Computed values

[DFT (r2SCAN)] MoSi₂ (moly disilicide) (I4/mmm), W diffusion by exchange with a vacancy, on Mo's site, paired with a vacancy of Mo (remark: not checked against measurements; a structure wasn't relaxed in its final electronic state; activation energies built on it missed their lab check): E_m in the (001) plane = 6.81 eV, E_m (3D), upper bound = 9.02 eV, energy of the highest solute–vacancy exchange transition state above the lowest-energy solute–vacancy pair = 6.81 eV
[DFT (r2SCAN)] surface vacancy on fcc Cu(110), in a larger cell of 160 sites, ideal cut (remark: this method missed its lab check on pure metals' adatoms): E_m (∥ [-110]) = 0.63 eV, activation energy for migration across [-110] = 0.84 eV
[DFT-PBEsol] cubic gallium(III) arsenide, B interstitial migration, path: the lowest for long-range travel, charge +1: E_m = 0.76 eV
[DFT (r2SCAN)] Al adatom on Al-terminated D023 Al3Zr(001), ideal cut, lowest-energy termination (remark: this method missed its lab check on pure metals' adatoms; this ideal face wouldn't be stable in equilibrium): activation energy for migration = 0.49 eV, migration barrier counted from the lowest metastable state on its path = 0.23 eV
[DFT (r2SCAN)] hexagonal close-packed ruthenium metal, V_Ru-mediated Ga_Ru diffusion, path: the lowest for long-range travel: E_m = 2.15 eV
[HSE06 on r²SCAN geometries] Ti2AlC (P63/mmc), Cu migration by the vacancy mechanism, on Al's site, paired with a vacancy of Al (remark: not checked against measurements; a hybrid on so coarse a k-mesh is unreliable in a metal; activation energies built on it missed their lab check): E_m in the (001) plane = 0.99 eV
[DD-PBE0] diffusion of the pair of substitutional Ge and a vacancy on Si sites along the Σ5 (310)[001] symmetric tilt grain boundary in diamond-cubic Si, charge 0 (remark: not checked against measurements): activation energy for migration along [1-30] = 2.33 eV
[RPBE on r²SCAN geometries] WSi₂ (tungsten silicide) (I4/mmm), Ru diffusion by exchange with a vacancy, on W's site, paired with a vacancy of W (remark: not checked against measurements; an upper bound; activation energies built on it missed their lab check): E_m in the (001) plane = 6.42 eV, E_m (3D), upper bound = 7.94 eV, energy of the highest solute–vacancy exchange transition state above the lowest-energy solute–vacancy pair = 4.73 eV
[DFT-PBEsol] diffusion of the interstitial O along the Σ5 (310)[001] symmetric tilt grain boundary in CsCl-type IrAl (remark: not checked against measurements): activation energy for migration along [001] = 0.73 eV, activation energy for migration along [1-30] = 3.32 eV, migration barrier along the easiest direction, referenced to bulk = 0.44 eV, migration barrier in the easiest direction minus the bulk's, plus the segregation energy = -2.48 eV
[hybrid DFT (HSE06)] monoclinic hafnium dioxide (P2₁/c), V_Hf-mediated Si_Hf diffusion, path: the lowest for long-range travel along one line, charge -4 (remark: not checked against measurements): E_m = 5.03 eV
[DFT (r2SCAN)] Zr3Al (Pm-3m), Zr-Al divacancy (remark: this method missed its lab check on diffusion in compounds; a lower path may exist): E_m = 1.85 eV, E_a of diffusion including the defect formation energy, stoichiometric compound at 300 °C = 6.20 eV
[DFT-PBEsol] diffusion of the interstitial H along the Σ3 (111)[1-10] symmetric tilt grain boundary in CsCl-type RhAl (remark: not checked against measurements): activation energy for migration along [1-10] = 0.81 eV, activation energy for migration along [11-2] = 0.81 eV, migration barrier along the easiest direction, referenced to bulk = 0.46 eV, migration barrier in the easiest direction minus the bulk's, plus the segregation energy = -0.53 eV
[HSE06 on r²SCAN geometries] TiN (Fm-3m), Cu migration by the interstitial mechanism (remark: not checked against measurements; a hybrid on so coarse a k-mesh is unreliable in a metal): 3D migration barrier = 1.11 eV
[RPBE] V_Si on Si-terminated C49-TiSi₂(021), ideal cut (remark: the same calculation in r2SCAN missed its lab check on pure metals' adatoms; another, rearranged cut of this plane is lower; this ideal face wouldn't be stable in equilibrium): E_m (∥ [100]) = 1.15 eV, ΔE_f + ΔE_m for diffusive transport along [100], stoichiometric crystal at 300 °C = 1.45 eV, energy barrier for migration parallel to [100] from the lowest metastable minimum on the path = 0.93 eV, activation energy for migration across [100] = 1.30 eV, Q_⊥ (E_f + E_m) for diffusion perpendicular to [100], stoichiometric crystal at 300 °C = 1.60 eV
[DFT-PBEsol] Ru vacancy on the Al/Ru-terminated (110) surface of Os₂Al₃-type Ru₂Al₃, ideal cut (remark: the same calculation in r2SCAN missed its lab check on pure metals' adatoms; a lower path may exist; this ideal face wouldn't be stable in equilibrium; uses lower magnetic states in which it wasn't relaxed): activation energy for migration across [-110] = 2.70 eV, Q_⊥ (E_f + E_m) for diffusion perpendicular to [-110], stoichiometric crystal at 300 °C = 3.13 eV
[RPBE] Mo (Im-3m), Mo migration by the vacancy mechanism, path: a nearest-neighbour hop: E_m = 1.24 eV